Simulation summary

RPBE run on rock-salt yttrium bismuthide(001) slab (Fm-3m), film thickness 9.5 Å finished: DOS within ~0.2 eV of EF = 0.126 states/eV per atom
r²SCAN run on fcc palladium(111) slab, film thickness 4.5 Å finished: DOS within ~0.2 eV of EF = 2.175 states/eV per atom